- Ca7Ag2Au2 (Imm2): r2SCAN colour CIELAB (L*) 89, colour CIELAB (a*) -3, colour CIELAB (b*) 8, colour CIELAB (C*) 8